Compound, System, Theory, Remark, Preferred charge state for a Fermi level at the valence band top of amorphous InGaZn₄O₇ [e], Stable charge q with the Fermi energy at the amorphous InGaZn₄O₇ conduction-band edge [e]
oxygen vacancy near the a-Al₂O₃/a-InGaZn₄O₇ interface, "at a depth of 3.8 Å in amorphous InGaZn₄O₇ from interface 2, with 1 Ga, 1 In and 1 Zn nearest neighbors", HISS, one site in one model; shallow levels aren't counted; the defect moves or rebonds away from this site; a nearby site is lower; a lower state of another sort isn't counted; a lower structure may be missing, 2, 0.00
oxygen vacancy near the a-HfO₂/a-InGaZn₄O₇ interface, "at a depth of 0.9 Å in amorphous InGaZn₄O₇ from interface 2, with 1 Hf, 1 In and 2 Zn nearest neighbors", HISS, one site in one model; shallow levels aren't counted; a nearby site is lower; a lower state of another sort isn't counted; a lower structure may be missing, 2, 0.00